Simulation summary

crystal, theory, remark, adatom–N bond length (shortest) at the most stable site [angstrom], zad − z_top(clean) at the lowest-energy site [angstrom], Bader charge in the ground-state adsorption site [e], magnitude of the adatom's Hirshfeld magnetic moment (spin only) at the lowest-energy site [Bohr magnetons]
"a single Co adatom on θ-TaN(0001), with a full layer of NH in the places of the next N", rev-vdW-DF2, an idealized termination, 1.87, -0.35, 0.52, 1.74